PBEsol+DMFT gives Zr$_3$Ti$_3$AgIn in R3 a largest lasting moment of a d shell in the paramagnet of 0.224 μB, a largest instantaneous moment of a d shell of 1.670 μB and a mass enhancement of the quasiparticles of 1.156. PBE0-1/3 gives Cu$_2$SiS$_3$ in Cmc2$_1$ ((001) biaxial strain, ε = -1%) a calculated band gap of 3.8 eV. When unstrained Cu2SiS3 (phase not stated) is measured, the band gap is 2.56 eV.